DFT results

According to r2SCAN+rVV10, Ge5O(AsO4)6 (space group R-3) has a bulk modulus B_0 of 64 GPa.

According to r2SCAN+rVV10, PbY2F8 (space group C2/m) has a bulk modulus B_0 of 98 GPa.

At the r2SCAN+D4 level, LuI2 (space group P-3m1) shows a bulk modulus B_0 of 19 GPa.

At the r2SCAN+rVV10 level, CsAgBr2 (space group Cmcm) shows a bulk modulus B_0 of 22 GPa.

At the r2SCAN level, Hf12ZrN7 (space group R-3) shows a bulk modulus B_0 of 187 GPa.

According to r2SCAN, ZrCu2Ge2 (space group I4/mmm) has a bulk modulus B_0 of 134 GPa.

At the r2SCAN level, YZrAs2 (space group P63/mmc) shows a bulk modulus B_0 of 99 GPa.

According to r2SCAN+rVV10, ordered AlSb0.5As0.5 (space group I-42d) has a bulk modulus B_0 of 66 GPa.

At the r2SCAN+rVV10 level, In19As14Te7 (space group P31m) shows a bulk modulus B_0 of 45 GPa.

According to r2SCAN+U, lithium orthovanadate (space group I-42m) has a bulk modulus B_0 of 71 GPa.

According to r2SCAN, PdPtSe2 (space group P21/c) has a bulk modulus B_0 of 113 GPa.

According to r2SCAN, Ce2Gd4NiO12 (space group P-1) has a bulk modulus B_0 of 159 GPa.

According to r2SCAN, Nd4SmTbTa2N8 (space group C2) has a bulk modulus B_0 of 173 GPa.

At the r2SCAN+U level, CaCuMnO4 (space group Pmc21) shows a bulk modulus B_0 of 165 GPa.

At the r2SCAN level, Na2Mg2Zr4Ru3 (space group I4/mmm) shows a bulk modulus B_0 of 54 GPa.

According to r2SCAN+rVV10, Ca2Th2AsSe3 (space group I4/mmm) has a bulk modulus B_0 of 82 GPa.